Within HSE06 hybrid DFT, a Ca–H defect pair (Ca_{Al}–H_{i}) in alpha-Al2O3 (space group R-3c) (charge -1, spin 1/2, about C1 symmetry, nucleus: O with 3 Al at 1.84 to 1.92 Å, 1 H at 2.00 Å and 1 Ca at 2.29 Å, 2.0 Å from the atom with the most spin) (remark: this charge is never the stable one) is found to have a principal component of A(¹⁷O) with the smallest absolute value of -37.9 MHz, an oxygen-17 hyperfine interaction tensor eigenvalue with the middle absolute value of -38.0 MHz, a ¹⁷O A-tensor eigenvalue of largest magnitude of -78.6 MHz and a core correction A_1c to the ¹⁷O Fermi-contact hyperfine coupling of 10.4 MHz. A Mg–N defect pair (MgHf–NO) in monoclinic HfO2 (charge 0, spin 1/2, on the O site with 3 Hf at a mean 2.08 Å, about C1 symmetry, nucleus: O with 3 Hf at 2.03 to 2.12 Å, 2.63 Å from the atom with the most spin) was studied in HSE06 hybrid DFT, where its principal component of A(¹⁷O) with the smallest absolute value equals -7.77 MHz, its oxygen-17 hyperfine interaction tensor eigenvalue with the middle absolute value equals -7.89 MHz, its ¹⁷O A-tensor eigenvalue of largest magnitude equals -26.6 MHz and its core correction A_1c to the ¹⁷O Fermi-contact hyperfine coupling equals 4.97 MHz.